Computed values

We ran r2SCAN on Co<sub>2</sub>MnSe<sub>4</sub> in C2/m and found that its vibrational free energy F<sub>vib</sub> at T = 50 K is 31 meV atom⁻¹, its vibrational free energy F<sub>vib</sub> at T = 100 K is 28 meV atom⁻¹, its vibrational free energy F<sub>vib</sub> at T = 200 K is 10 meV atom⁻¹, its vibrational free energy F<sub>vib</sub> at T = 298 K is -18 meV atom⁻¹, its vibrational free energy F<sub>vib</sub> at T = 600 K is -149 meV atom⁻¹ and its vibrational free energy F<sub>vib</sub> at T = 1000 K is -382 meV atom⁻¹.